Computed values

Q: What does HSE03+SOC give for MoCuAl [I4mm]?
A: The mean density of states in a window of roughly ±0.2 eV centred on E_F is 0.378 states/eV per atom and the avg. Fermi velocity v_F is 5.356 10⁵ m/s.

Task: estimate the rev-vdW-DF2 result for Ta₂ZnGa₃ [R-3m, no. 166].
Answer: mean density of states in a window of roughly ±0.2 eV centred on E_F 0.239 states/eV per atom

Task: estimate the HSE06 hybrid DFT result for La2InGe [Amm2].
Answer: mean density of states in a window of roughly ±0.2 eV centred on E_F 0.802 states/eV per atom and avg. Fermi velocity v_F 2.799 10⁵ m/s

Task: estimate the SCAN result for NbTaAl₂ [Cmmm, no. 65].
Answer: mean density of states in a window of roughly ±0.2 eV centred on E_F 0.437 states/eV per atom and avg. Fermi velocity v_F 5.228 10⁵ m/s